Computed values

wurtzite GaAs by PBE+D4 => K0 70 GPa [measured: GaAs (cubic, F-43m): bulk modulus 75 GPa]